Calculated properties

formula  symmetry  method  calculated direct–fundamental bandgap difference (optimally tuned hybrid functional) [eV]
Mg2CdO3  P-3m1  an optimally tuned hybrid (PBE-based, with a spin-orbit correction)  0.18